Simulation summary

1. ordered Sn<sub>0.5</sub>Si<sub>2.5</sub>N<sub>4</sub> (space group I-4): DFT-PBEsol theoretical electronic band gap 3.2 eV
2. Sr<sub>2</sub>PtCoSi<sub>2</sub> (space group P-4m2), -1.6% biaxial strain parallel to (001): hybrid DFT (HSE06) near-Fermi-level density of states (DOS, window half-width ≈ 0.2 eV) 0.239 states/eV per atom
3. LaNi (space group Cmcm): PBEsol+DMFT maximum PM-phase persistent d-shell moment 0.041 Bohr magnetons, max. instantaneous d moment 1.008 Bohr magnetons, mass enhancement factor 1.131
4. Au<sub>3</sub>AgSn<sub>4</sub> (space group R3): LAK (remark: doubtful: it relaxed to a cell whose proportions differ from the given one's by over 8%) V/N 25 Å3/atom
5. YSc<sub>4</sub>InN<sub>6</sub> (space group P3m1): MACE-MPA-0 (machine-learned potential) compression modulus 180 GPa
6. Ta<sub>7</sub>VC<sub>4</sub> (space group Pm): hybrid DFT (HSE06) E<sub>form</sub> -0.7 eV per atom
7. Ti<sub>2</sub>SnPtS<sub>8</sub> (space group P3m1): MN15 theoretical electronic band gap 2.5 eV
8. Hf<sub>2</sub>WPt (space group P4/mmm): DFT-PBEsol (remark: without LO-TO splitting) highest optical phonon frequency at Γ 179 cm⁻¹
9. ordered CdSe<sub>0.5</sub>Te<sub>0.5</sub> (space group Cm), with the lattice vectors of Sn<sub>2</sub>SeTe: r2SCAN+rVV10 theoretical direct band gap 1.008 eV
10. SnCl<sub>2</sub>F (space group I4/mmm): MS-PBEl E<sub>form</sub> -1.3 eV per atom
11. zirconium orthosilicate (space group R-3m): r2SCAN+rVV10 theoretical direct band gap 1.906 eV
12. Ca<sub>4</sub>Zr<sub>3</sub>O<sub>10</sub> (space group I4/mmm), at 2 GPa: DFT (r2SCAN) theoretical electronic band gap 3.7 eV
13. polar orthorhombic hafnia (space group Pca2<sub>1</sub>), +1.12% shear deformation between [010] and [001]: DFT-PBEsol theoretical electronic band gap 4.3 eV; vs measured: unstrained HfO2 (monoclinic, P21/c): band gap = 5.7 eV
14. NbPtCu<sub>4</sub> (space group F-43m), +2.4% biaxial strain parallel to (001): PET-MAD-S 1.6 (machine-learned potential) V/N 13 Å3/atom
15. weberite-type Gd<sub>3</sub>NbO<sub>7</sub> (space group C222<sub>1</sub>): hybrid DFT (HSE06) theoretical electronic band gap 4.2 eV
16. La2PbI2 (space group R-3m), +1% biaxial strain in the (001) plane: M05-2X E<sub>onset</sub> (α = 10 μm⁻¹) 3.055 eV, reflectance R at λ = 589 nm 22.14 %, index of refraction n for 589 nm light 2.778, extinction coefficient κ (λ = 589 nm) 0.000, index of refraction n for 193 nm light 2.485, extinction coefficient κ (λ = 193 nm) 1.675